DFT results

Mn2Ni (I4/mmm); DFT (r2SCAN); calculated bandgap 0.00 eV